{"formula": "Hf₃NbTa₄Ge₄", "sg": "Amm2", "xc": "rev-vdW-DF2", "electronic density of states near the Fermi level (within about 0.4 eV) [states/eV per atom]": 0.424}
{"formula": "ZrTaV₁₀", "sg": "C2/m", "xc": "MS1", "electronic density of states near the Fermi level (within about 0.4 eV) [states/eV per atom]": 1.606}
{"formula": "WMo₂O₈", "sg": "P3̄m1", "case": "under biaxial strain of -3% in the (0001) plane", "xc": "hybrid DFT (HSE06)", "electronic density of states near the Fermi level (within about 0.4 eV) [states/eV per atom]": 0.198}
{"formula": "Sc₂AsSe", "sg": "C2/m", "xc": "DFT-PBEsol", "electronic density of states near the Fermi level (within about 0.4 eV) [states/eV per atom]": 0.402}
{"formula": "TaMoNb₄W₆", "sg": "I4/mmm", "xc": "HISS+SOC", "electronic density of states near the Fermi level (within about 0.4 eV) [states/eV per atom]": 0.475, "energy relative to the composition-weighted average of TaNb₂W₃ and MoNb₂W₃ in their P4/mmm forms [meV/atom]": 0.386}
{"formula": "MnFe₂In₃", "sg": "Cmmm", "xc": "DFT (r2SCAN)", "electronic density of states near the Fermi level (within about 0.4 eV) [states/eV per atom]": 0.448, "highest zone-center phonon frequency of the computed cell [cm^-1]": 213.3, "largest local spin magnetic moment μ_spin [μ_B]": 3.795}
{"formula": "YAgGa₂Al", "sg": "F222", "xc": "r2SCAN+D3(BJ)-ATM", "electronic density of states near the Fermi level (within about 0.4 eV) [states/eV per atom]": 0.210}
{"formula": "MnFe₂Al₃", "sg": "P4/mmm", "xc": "DFT (LDA)", "electronic density of states near the Fermi level (within about 0.4 eV) [states/eV per atom]": 1.068, "spin polarization near EF [%]": -45.70, "largest local spin magnetic moment μ_spin [μ_B]": 1.998}